Simulation summary

Task: estimate the r2SCAN meta-GGA result for monoclinic Fe₃Si₄(010) (C2/m) (5.4 Å film) (remark: doubtful).
Answer: average nearest-neighbor distance ⟨dNN⟩ 2.303 Å, height difference between the highest and lowest nuclei in the film 3.844 Å and shortest interatomic distance d_min 2.267 Å

Q: What does DFT (PBEsol) give for a (001)-oriented slab of Nb₃Ti₃Zr (about 15 Å thick (on the ordered crystal's own axes), with Ta for the outermost Zr)?
A: The average nearest-neighbor distance ⟨dNN⟩ is 2.698 Å, the separation of the outermost nuclei along the surface normal is 13.28 Å and the distance from a substituent to the closest unsubstituted atom of the slab is 2.613 Å.

Task: estimate the r2SCAN meta-GGA result for the (110) surface of Pt3Ni7 (Pmm2) (4.2 Å film).
Answer: average nearest-neighbor distance ⟨dNN⟩ 2.463 Å, height difference between the highest and lowest nuclei in the film 2.217 Å and shortest interatomic distance d_min 2.369 Å

Q: What does r2SCAN meta-GGA give for tetragonal Sc₂Ba₂Sb₂P(100) (I4/mmm) (9.8 Å film)?
A: The average nearest-neighbor distance ⟨dNN⟩ is 2.834 Å, the height difference between the highest and lowest nuclei in the film is 8.636 Å and the shortest interatomic distance d_min is 2.454 Å.

Q: What does r2SCAN meta-GGA give for tetragonal GaRuZrSc(110) (P4mm) (6.9 Å film)?
A: The average nearest-neighbor distance ⟨dNN⟩ is 2.767 Å, the height difference between the highest and lowest nuclei in the film is 4.919 Å and the shortest interatomic distance d_min is 2.619 Å.

Q: What does r2SCAN meta-GGA give for cubic Ni₂ZrSc(110) (Fm-3m) (11.1 Å film)?
A: The average nearest-neighbor distance ⟨dNN⟩ is 2.621 Å, the height difference between the highest and lowest nuclei in the film is 9.248 Å and the shortest interatomic distance d_min is 2.538 Å.

Task: estimate the r²SCAN+D3(BJ) result for an atomically thin sheet of 1T-TaS₂ (3 layers).
Answer: average nearest-neighbor distance ⟨dNN⟩ 2.466 Å, separation of the outermost nuclei along the surface normal 14.91 Å and average layer-to-layer distance 5.936 Å

Q: What does r2SCAN meta-GGA give for the (100) surface of CaMgGa3 (I-4m2) (8.5 Å film)?
A: The average nearest-neighbor distance ⟨dNN⟩ is 2.693 Å, the height difference between the highest and lowest nuclei in the film is 7.133 Å and the shortest interatomic distance d_min is 2.482 Å.